DFT results

Calculations on Pb$_3$Mg$_3$S$_2$Se$_4$ in P$\bar{3}$m1 with PBEsol yield a calculated smallest direct gap of 0.670 eV.

With SevenNet-l3i5 (machine-learned potential), we obtain for Cr$_2$Ni$_3$ in I4/mmm (remark: without LO-TO splitting) a highest zone-center phonon frequency of 314 cm-1.

Calculations on Mg$_4$RhPd$_2$Ag in R$\bar{3}$m with SevenNet-0 (machine-learned potential) yield a volume of 16.5 Å³/atom.

Calculations on Mg$_4$TiSnO$_8$ in P$\bar{1}$ ((001) biaxial strain, ε = -1.5%) with PBEsol yield a mean electron effective mass of 0.94 m_e.

With rVV10, we obtain for C$_4$H$_{11}$NO$_2$Se in Pmn2$_1$ (in the C$_4$H$_{11}$NO$_2$S lattice) a mean electron effective mass of 1.02 m_e.

Calculations on Fe$_3$CoPt$_2$ in P2/m ((010) biaxial strain, ε = -2.4%) with EAM (force field) yield a volume of 12.0 Å³/atom.

Calculations on CoNiGe$_2$Si$_2$ in R3m (at a pressure of 7.5 GPa) with r2SCAN yield a lattice constant a of 3.809 Å, a lattice constant c of 18.83 Å, a density of 6.717 g/cm³, a mean distance to the nearest neighbour of 2.285 Å, a shortest distance from Si to its first shell of neighbours of 2.225 Å and a longest distance from Si to its first shell of neighbours of 2.340 Å.

Calculations on RbBaHgBi in F-43m with PET-MAD-S 1.6 (machine-learned potential) yield a longitudinal speed of sound in a polycrystal of 2.437 km/s, a transverse speed of sound in a polycrystal of 1.408 km/s and an elastic Debye temperature of 136.6 K.

With rVV10, we obtain for Ge$_4$H$_8$N$_2$S$_2$ in C2/c (remark: without LO-TO splitting) a highest zone-center phonon frequency of 2076 cm-1.

Calculations on C$_6$H$_6$N$_2$O$_2$Te in P$\bar{1}$ ((001) biaxial strain, ε = +2%) with r2SCAN+rVV10+SOC yield a calculated smallest direct gap of 2.455 eV.

Calculations on CrNi$_3$ in Pmmm with PBEsol (remark: without LO-TO splitting) yield a highest zone-center phonon frequency of 294 cm-1.

Calculations on Cu$_2$CdGeTe$_4$ in I$\bar{4}$2m (uniaxial [001] strain of +2%, laterally clamped) with B1WC yield a calculated smallest direct gap of 0.583 eV.